r2SCAN0 predicts that Li2CsCl3 [Immm] (on the lattice of Li2TlCl3) has a calculated band gap of 7.79 eV.